{"formula": "barium niobium oxide (Ba2Nb2O7)", "sg": "C2/m, no. 12", "xc": "G0W0+BSE", "E_b (lowest direct exciton) [eV]": 1.671, "lowest optically allowed excitonic transition energy [eV]": 4.320, "RI at 589 nm (incl. excitons)": 1.900}
{"formula": "AuBO2", "sg": "Cc, no. 9", "xc": "G0W0+BSE", "E_b (lowest direct exciton) [eV]": 0.505}